First-principles data

1. bare Ru(0001), methoxo(methyl)bis(methylcyclopentadienyl)hafnium adsorbed on a full inhibitor layer of butylphosphonic acid (bound by BuPO3H2 → PC4H10O3* + ½ H2; 5.7 per nm²), 1.57 nm² cell: rev-vdW-DF2//r2SCAN+rVV10 (remark: not checked against measurements; the reference layer relaxed to a lower form) adsorption energy of the intact molecule, negative when bound -0.59 eV
2. a-HfO2 (6.7 OH/nm²), (cyclopentadienyl)tris(dimethylamido)hafnium adsorbed on a full inhibitor layer of isopropanol (bound by iPrOH + OH* → C3H7O* + H2O; 5.0 per nm²), in-plane cell area 1.19 nm²: r2SCAN+rVV10 (remark: not checked against measurements; one patch of a glass that a learned potential made) adsorption energy of the intact molecule, negative when bound -0.77 eV